Calculated properties

V8MgLi3O16 [No. 8] by PBE+U → net magnetic moment μ 0.46 Bohr magnetons per atom